FI2InV (P4/mmm) | r2SCAN+U+rVV10 | EFG tensor eigenvalue V_zz for F: 9.71 ×10²¹ V/m² | asymmetry parameter of the electric field gradient at F: 0.00
K5Pb2S5 (C2/m) | r2SCAN+rVV10 | EFG tensor eigenvalue V_zz for Pb: -31.0 ×10²¹ V/m² | asymmetry parameter of the electric field gradient at Pb: 0.29